DFT results

## CoPS3 (C2/m)
rVV10 results
remark: in its own antiferromagnetic order
magnetic moment: 0.00 μB per atom

## B2 LuPd
HSEsol results
magnetic moment: 0.00 μB per atom

## LiCa₃OsO₆ (R-3c, No. 167)
vdW-DF2 results
remark: in its own antiferromagnetic order
magnetic moment: 0.00 μB per atom

## CeRhIn₅ (P4/mmm, No. 123)
optB88-vdW results
magnetic moment: 0.15 μB per atom